Computed values

With r²SCAN, we obtain for YBiSc2(BO3)4 (space group R-3) a calculated band gap of 4.44 eV.